## (110) L12 MgAg3 surface
r2SCAN meta-GGA results
work function: 4.1 eV

## Hf4Ti2Ta6Re3Au4 (Cmmm)
DFT (PBEsol) results
formation energy: -0.3 eV/atom

## Zr5TiMo12O47Se (P1)
r²SCAN+rVV10 results
formation energy: -2.5 eV/atom

## CuAl (Pm-3m)
r2SCAN meta-GGA results
density: 5.82 g/cm³
energy above competing phases: 69 meV/atom
cohesive energy: 3.91 eV/atom
states at Fermi level: 0.26 per eV per atom
experiment: CuAl (body-centered orthorhombic): density 5.13 g/cm³

## CsMgAlH6 (Imma)
derived from HSE06, and from the study of self-trapping (r²SCAN, with the carrier's self-interaction removed), with any spin-orbit correction results
computed band gap, with any spin-orbit shift, less the depth of the self-trapped hole's level: 3.28 eV

## Ag2Nb7O19 (C2)
r2SCAN meta-GGA results
remark: the magnetic order is undecided
net magnetic moment: 0.0 μB/atom

## TiFe5Al2 (P4/mmm)
r2SCAN meta-GGA results
largest atomic moment: 2.54 μB
magnetisation: 1.14 T
size of the spin polarisation at Fermi level: 47 %

## NbZnGaAl (Pmmm)
r2SCAN meta-GGA results
density: 6.95 g/cm³
energy above competing phases: 94 meV/atom
cohesive energy: 3.88 eV/atom
states at Fermi level: 0.38 per eV per atom

## kesterite Cu2ZnSiTe4
r2SCAN meta-GGA results
formation energy: -0.2 eV/atom

## Ba2LaSc2O6 (I4/mmm)
r2SCAN meta-GGA results
density: 5.66 g/cm³
energy above competing phases: 23 meV/atom
cohesive energy: 6.41 eV/atom
states at Fermi level: 0.19 per eV per atom

## (20-21) gamma-molybdenum monocarbide surface
DFT-LDA results
surface energy: 3.8 J/m2

## NaCu2Ta4O12 (P-4m2)
r2SCAN meta-GGA results
bulk modulus: 193 GPa

## Sc8InSe6S6 (C2/m)
r2SCAN meta-GGA results
density: 4.04 g/cm³
energy above competing phases: 76 meV/atom
cohesive energy: 5.12 eV/atom
states at Fermi level: 0.34 per eV per atom

## KTi2Mo7S18 (P-6m2)
r2SCAN meta-GGA results
remark: the magnetic order is undecided
net magnetic moment: 0.0 μB/atom

## (0001) ScTe2 surface (P-3m1)
rVV10 results
work function: 5.8 eV

## SrLa2Ga2O7 (Ama2)
r2SCAN meta-GGA results
density: 6.72 g/cm³
energy above competing phases: 17 meV/atom
cohesive energy: 5.91 eV/atom

## gallium arsenate (Cmcm)
G0W0 with spin-orbit coupling results
computed band gap: 5.0 eV

## (100) Zr3SbO8 surface (P1)
r2SCAN meta-GGA results
surface energy: 0.1 J/m2

## (110) LiIr4Bi12 surface (Im-3), alternative slab cut
r²SCAN+rVV10 results
surface energy: 0.9 J/m2

## (010) Zr3ZnO surface (Cmcm)
r2SCAN meta-GGA results
work function: 3.5 eV

## (001) Mg5Ag9 surface (Pmma), alternative slab cut
r2SCAN meta-GGA results
work function: 4.2 eV

## mercuric chromate (Pmn2_1)
r²SCAN+U results
formation energy: -1.2 eV/atom

## Tb19As7Se18 (P1)
r²SCAN+rVV10 results
volume: 28 Å³/atom

## Li3Ba3LaSm2O9 (C222_1)
r²SCAN+rVV10 results
density: 6.03 g/cm³
energy above competing phases: 21 meV/atom